Compound; Symmetry; Case; Theory; Result
CdMg2AsCl3; P4/mmm; -; PBE; K0 49 GPa
VTiSiGe; Pm; -; LDA; volume per atom 13.8 Å^3/atom
InBP2; R3m; biaxial ε∥ = -1.2%, (0001) plane; PBE; εzz (z normal to the (0001) plane) 0.545 %
AlScLa2O6; I4/m; biaxial ε∥ = +2%, (001) plane; r2SCAN; conduction-band effective mass 0.72 mₑ